First-principles data

According to DFT-r2SCAN, the (101) facet of CoIr intermetallic [I4_1/amd] has a work function of 4.50 eV.

According to r2SCAN+rVV10, the (113) facet of Y2Rh3AuHg2 intermetallic [P-4m2] has a work function of 4.02 eV.

According to DFT-r2SCAN, Ni3YLa6Ca2N9 (010) [C2/m] has a work function of 2.42 eV.

According to DFT-PBEsol, the (321) facet of Mo3Fe intermetallic [Pm-3n] has a work function of 4.26 eV.

At the r2SCAN+rVV10 level, the (001) facet of NaCdInBi2 intermetallic [P2/m] shows a work function of 3.63 eV.

At the DFT-r2SCAN level, Ti3BO (132) [Cmcm] shows a work function of 3.58 eV.

At the DFT-r2SCAN level, the (112) facet of MoFe3Al6Si2 (molybdenum iron aluminum silicide) [P4/nmm] shows a work function of 4.60 eV.

At the DFT-r2SCAN level, Heusler GaFeNi2 (110) shows a work function of 4.82 eV.

At the DFT-r2SCAN level, the (0001) facet of NaTi2Se3 (sodium titanium selenide) [P6_3/mmc] shows a work function of 1.43 eV.

According to DFT-r2SCAN, the (11-20) facet of Re2FeB (rhenium iron boride) [P6_3/mmc] has a work function of 4.45 eV.

At the DFT-r2SCAN level, the (210) facet of FeBe2 intermetallic [Fd-3m] shows a work function of 4.42 eV.

According to DFT-r2SCAN, the (02-21) facet of Mg3Co2Ru intermetallic [P-3m1] has a work function of 3.50 eV.

According to DFT-r2SCAN, the (111) facet of Ra2Ge (radium germanide) [Fm-3m] has a work function of 1.85 eV.

According to DFT-r2SCAN, the (120) facet of MnAl4N5 (manganese aluminum nitride) [I-4] has a work function of 4.57 eV.

According to r2SCAN+rVV10, ZnGeSb2 (111) [P2_1/c] has a work function of 4.25 eV.

According to DFT-r2SCAN, the (11-22) facet of Ti2CuZn3 intermetallic [P6_3/mmc] has a work function of 4.20 eV.

According to DFT-r2SCAN, the (103) facet of Ni3CuAl4 intermetallic [P4/mmm] (no spin) has a work function of 4.64 eV.

According to DFT-r2SCAN, the (110) surface of Mn4Cu [I4/mmm] has a work function of 4.59 eV.

At the DFT-r2SCAN level, the (110) facet of PaMn2GaGe (protactinium manganese gallium germanide) [I4mm] shows a work function of 3.86 eV.

At the DFT-r2SCAN level, the (110) facet of FeRhAl2 intermetallic [P4/nmm] shows a work function of 4.79 eV.

According to DFT-PBEsol, the (11-20) facet of Co8AlSi4 (cobalt aluminum silicide) [R-3m] has a work function of 4.99 eV.

According to DFT-r2SCAN, the (010) facet of TaPtCu intermetallic [Ama2] has a work function of 4.89 eV.

At the DFT-r2SCAN level, the (11-20) surface of Zr3O [R-3c] shows a work function of 3.63 eV.

At the r2SCAN+rVV10 level, Tl2Pm3Ca3ON (11-20) [R3m] shows a work function of 2.41 eV.